When Ti2Nb2CN [P3m1] is calculated with OFR2, the energy of formation is -0.96 eV/atom.

When YbRuSe3 [#62] is calculated with GGA-PBEsol, the energy of formation is -0.87 eV/atom.

We ran r²SCAN on TlAsP2Se6 [#4] (remark: doubtful: it includes the strain energy of another functional's geometry) and found that its energy of formation is -0.19 eV/atom.

We ran GGA-PBEsol on Rh4PtSi2 [#166] and found that its energy of formation is -0.48 eV/atom.

We ran GGA-PBEsol on In3Sb2As [#119] and found that its energy of formation is -0.10 eV/atom.

When Tl2GeClBr3 [#71] is calculated with PET-OMAD-S (machine-learned potential), the energy of formation is -0.82 eV/atom.

When Ti7GaN2 [Fm-3m] is calculated with GGA-PBEsol, the energy of formation is -0.96 eV/atom.

We ran r²SCAN on WRu3CoSi5 [#99] and found that its energy of formation is -0.38 eV/atom.